DFT results

formula; system; functional; theoretical bandgap [eV]; experiment
rock-salt PbS; +0.5% biaxial strain in the (110) plane; GW (G0W0 from PBE); 0.74; unstrained PbS (Fm-3m): band gap = 0.42 eV (300 K)